Zr4RuRh intermetallic [P4/mmm]; DFT-PBEsol; DOS within ~0.2 eV of EF: 0.790 states/eV per atom
GaAl5P3Sb3 [Pmm2]; PET-MAD-S 1.6 (machine-learned potential); mean atomic volume: 24.6 A^3/atom
niobium telluride Nb5Te4 [I4/m]; DFT-HSE06 (remark: doubtful: it includes the strain energy of another functional's geometry); formation enthalpy: -0.51 eV per atom
KCrC4H4O10 [C2/m], neutral vacant oxygen site (site 3 of 3), periodic cell with 40 atoms; DFT (LDA); calculated widest DOS gap near the Fermi level EF: 1.073 eV; calculated gap between the highest occupied and lowest unoccupied levels: 1.073 eV
strontium titanium nitride SrTiN2, slab model of the (100) surface, with a thickness of about 10 Å; DFT-HSE06; calculated min. direct gap: 2.434 eV
yttrium scandium aluminum nitride Y2Sc2AlN5 [C2/m], (100) facet, 14.1 Å thick film; DFT-r2SCAN; surface energy per unit area: 3.01 J m⁻²
Pt8PdCu2 [C2/m], (100) surface, 13.4 Å film; vdW-DF-cx; electron work function: 5.16 eV
Y2Au2Bi intermetallic [P4/mbm]; optB88-vdW (remark: doubtful: it includes the strain energy of another functional's geometry); formation enthalpy: -0.87 eV per atom
Sc2GeBr2 [C2/m]; r2SCAN+D3(BJ); mean atomic volume: 24.5 A^3/atom
(10-10)-oriented cadmium cyanamide surface [R-3m], 6.1 Å thick film; DFT-r2SCAN; valence band maximum below the vacuum level: 5.43 eV
Ba5Ga [P4/mmm]; DFT-PBEsol (remark: without LO-TO splitting); ω_max(Γ): 99 cm^-1
V7Ru intermetallic [Im-3m], neutral vacant ruthenium site, periodic cell with 32 atoms; SCAN; DOS within ~0.4 eV of EF: 1.300 states/eV per atom
CaMn2Bi2 [P21/m]; DFT (LDA) (remark: not the ground state); net magnetic moment μ: 1.41 μB/atom
BaPtNiAl5 intermetallic [Imm2], (010) facet, 14.4 Å thick film; DFT-r2SCAN; electron work function: 3.40 eV
Rb2KTlI4 [P2/m], neutral Tl vacancy, 32-atom cell; DD-r2SCANH (remark: doubtful: the k-mesh, or the interpolation on it, may be too coarse); calculated widest DOS gap near the Fermi level EF: 4.587 eV
(100)-oriented copper indium sulfide surface [Pnma], 6.4 Å thick film; DFT-HSE06; valence band maximum below the vacuum level: 6.47 eV; vs measured: CuInS2 (I-42d): ionisation energy 5.05 eV
Fe2NiZnN [P4/mmm], neutral Ni-on-Zn antisite, 30-atom cell; DFT-HSE06; DOS within ~0.4 eV of EF: 0.203 states/eV per atom; near-EF spin polarization: -34.11 %; net μ_spin per cell: 32.89 Bohr magnetons; largest single-site spin moment (m_max): 2.813 Bohr magnetons
magnesium zirconium nitride MgZr2N [R3m], (11-20) facet, 9.8 Å thick film; DFT-HSE06 (remark: doubtful: it includes the strain energy of another functional's geometry); surface energy per unit area: 1.69 J m⁻²
lead fluoride PbF3 [Fm-3m]; DFT-HSE06; mean atomic volume: 22.9 A^3/atom
PtCu3Al intermetallic [R3m], neutral vacant platinum site, periodic cell with 35 atoms; DFT-HSE06; DOS within ~0.4 eV of EF: 0.313 states/eV per atom
magnesium beryllium selenide MgBeSe2 [Cm], polonium at the selenium position (next to 1 Be), 1 in every 24 substituted; DFT-HSE06; substitution energy E_sub: 1.89 eV
VNCl4 [P-1], Si substituting for N, 1 in 6; LC-ωPBE (remark: doubtful: differences from other cells or methods may come from unequal k-meshes, smearings or other settings); largest single-site spin moment (m_max): 1.952 Bohr magnetons
(001)-oriented zirconium pyrophosphate surface [Pnnm], 5.4 Å thick film; SevenNet-0 (machine-learned potential); surface energy per unit area: 0.86 J m⁻²
NbIr intermetallic, slab model of the (101) surface, about 9 Å thick, with tantalum in place of the outermost niobium; vdW-DF2; electron work function: 4.42 eV
PbSi5Ge6 [P3m1], neutral Pb-on-Si antisite (site 4 of 5), 36-atom cell, from the pure elements; DFT-r2SCAN (remark: doubtful: the cell's symmetry or starting geometry may have kept it from a lower structure); energy of formation: 0.73 eV
Heusler MnCo2Si, antimony at the silicon position, 1 in every 8 substituted; DFT (LDA); DOS within ~0.4 eV of EF: 0.568 states/eV per atom; near-EF spin polarization: 6.28 %; largest single-site spin moment (m_max): 2.919 Bohr magnetons
TiNi4 [I4/m]; DFT-PBEsol; B0: 214 GPa
ZnInGa [C2/m]; rev-vdW-DF2 (remark: doubtful: it includes the strain energy of another functional's geometry); formation enthalpy: 0.05 eV per atom
molybdenum aluminum carbide Mo3Al2C [P4_132]; SCAN; DOS within ~0.4 eV of EF: 0.628 states/eV per atom
Co2NiAgAl4 intermetallic [Cmmm], neutral antisite aluminum on the nickel sublattice, pure-element reservoirs, 32-atom supercell; DFT-PBEsol; energy of formation: 1.88 eV
(010)-oriented Sc6Ge2PTe3 surface [C2/m], 11.8 Å thick film; DFT-PBEsol; surface energy per unit area: 1.29 J m⁻²
tin gold fluoride SnAu2F8, mercury at the gold position in a sheet, 1 in every 6 substituted; HSE12s; electron affinity: 7.60 eV